Calculated properties

At the MACE-MPA-0 (machine-learned potential) level, CoNi2Zn in P4mm (remark: without LO-TO splitting) shows a highest Γ-point phonon frequency of 258 1/cm.

According to DFT (LDA), Cs2SnCl5Br in I4mm has a theoretical smallest direct gap of 1.996 eV.